First-principles data

| Compound | Symmetry | Case | measured | Functional | Remark | Result |
|---|---|---|---|---|---|---|
| Al$_{2}$Au$_{7}$Mg | I4/mmm | - | - | r2SCAN+SOC | - | average DOS within approximately ±0.2 eV of the Fermi level 0.287 states/eV per atom |
| Cu2GeSe3 | P31m | neutral Ge vacancy, 36-atom cell | - | DFT (r2SCAN) | - | average outward displacement of the defect's nearest neighbors -0.118 Å; maximum displacement of a host atom from its unrelaxed position 0.157 Å |
| Hf$_{3}$Pt$_{2}$Se$_{10}$ | C2/m | - | - | EV93 | doubtful | mean clamped-ion dielectric constant 11.22; isotropically averaged refractive index n(λ → ∞) 3.350 |
| Ag$_{2}$LaSn | P6$_{3}$/mmc | - | - | optB88-vdW | - | average DOS within approximately ±0.2 eV of the Fermi level 0.716 states/eV per atom |
| CuMg$_{3}$S$_{2}$Te$_{2}$ | C2 | - | - | SevenNet-0 (machine-learned potential) | - | shear sound speed (polycrystalline) 1.764 km/s; elastic-constant Debye temperature T$_{D}$ 199.4 K |
| Rh2O3(II)-type aluminum(III) oxide | - | Te$_\text{Al}$, 6.25% Te-doped | undoped Al2O3 (hR10, R-3c): band gap = 8.7 eV (ceramic, >99% purity) | mBJ | - | theoretical widest band gap in the vicinity of the Fermi level 2.184 eV; theoretical energy of the lowest unoccupied state relative to the highest occupied state 1.740 eV |
| Co$_{2}$Cu$_{3}$Hf$_{3}$ | P31m | Ir$_\text{Co}$, 1/6 substitution | - | optB88-vdW | - | average DOS within approximately ±0.4 eV of the Fermi level 0.727 states/eV per atom |
| NaNiO2 | P21/c | (010) surface, 7.5 Å film | - | r2SCAN+rVV10 | - | average DOS within approximately ±0.2 eV of the Fermi level 0.259 states/eV per atom; spin polarization near E$_{F}$ 99.83 %; highest spin moment of any atom 1.498 μB |
| Al$_{3}$Cu$_{2}$IrY$_{3}$ | P-62m | - | - | AM05 | - | mean atomic volume 19 Å^3/atom |
| Li3Hg2In3SeS7 | P1 | - | - | DFT (r2SCAN) | - | shear sound speed (polycrystalline) 1.881 km/s; elastic-constant Debye temperature T$_{D}$ 217.7 K |
| Mg3AuAg2 | P-3m1 | neutral Ag-on-Au antisite, 36-atom cell, from the pure elements | - | MS-B86bl | doubtful: it includes the strain energy of another functional's geometry | E$_{f}$ 0.8 eV |
| CuNiSb$_{2}$(10-10) | P-3m1 | 7.0 Å thick layer | - | DFT (r2SCAN) | - | ⟨d$_{NN}$⟩ 2.503 Å; separation of the film's two opposite outermost atomic planes 5.646 Å; closest atom–atom distance 2.449 Å |
| BaCu2O2 | I41/amd | P substituting for O, 1 in 12 | - | BEEF-vdW | - | net spin magnetisation per cell 1.003 μB; highest spin moment of any atom 0.200 μB |
| Cr$_{3}$Nb$_{6}$V$_{2}$Zr | Cmmm | - | - | SOGGA11 | - | average DOS within approximately ±0.4 eV of the Fermi level 1.341 states/eV per atom |
| VCo3 | Pm-3m | (111) surface, 4.0 Å film | - | DFT (PBEsol) | doubtful | ⟨d$_{NN}$⟩ 2.331 Å; separation of the film's two opposite outermost atomic planes 1.939 Å; closest atom–atom distance 2.331 Å |
| ClCsF(110) | I4/mmm | 12.0 Å thick layer | - | r2SCAN+SOC | doubtful: it includes the strain energy of another functional's geometry | surface energy per unit area 0.1 J m⁻² |
| Ge$_{5}$Si$_{7}$ | P-4m2 | Vac$_\text{Si}^{0}$ (site 3 of 4), 48-atom supercell | - | hybrid DFT (HSE06) | - | theoretical energy of the lowest unoccupied state relative to the highest occupied state 0.000 eV |
| Mg$_{3}$PtSi$_{2}$Y$_{3}$ | P-62m | Y$_\text{Mg}^{0}$, 27-atom supercell | - | OFR2 | - | average DOS within approximately ±0.4 eV of the Fermi level 0.377 states/eV per atom |
| Au$_{6}$In$_{2}$Pd(100) | C2/m | 8.9 Å thick layer | - | DFT-LDA | doubtful: it includes the strain energy of another functional's geometry | surface energy per unit area 1.4 J m⁻² |
| L21 Cu$_{2}$GaSc(110) | - | 6.5 Å thick layer | - | DFT (PBEsol) | - | surface energy per unit area 1.6 J m⁻² |
| CoPt | P4/nmm | - | - | DFT (PBEsol) | - | B$_{0}$ 257 GPa |
| ZnWO$_{4}$ (zinc tungsten oxide) | - | (001) film, film thickness ca. 8 Å, Miller indices {101} referred to the underlying tetragonal lattice | - | DFT (PBEsol) | - | cell length a 4.669 Å; cell length b 5.534 Å; ⟨d$_{NN}$⟩ 1.857 Å; separation of the outermost nuclei along the surface normal 6.936 Å |
| NbW2Mo3 | Cmmm | (010) surface, 19.0 Å film | - | DFT (r2SCAN) | - | workfunction 3.8 eV |
| AlB$_{2}$N$_{2}$P | I-4m2 | - | - | DFT (r2SCAN) | - | cell length a 2.981 Å; unit cell dimension c 12.64 Å; mass density 3.181 g/cc; ⟨d$_{NN}$⟩ 1.774 Å; closest atom–atom distance 1.719 Å |